First-principles data

According to r2SCAN+rVV10 with HSE06 band edges, In(101) on Li3PO4(010) (lithiophosphate structure) has an electron barrier of 4.00 eV.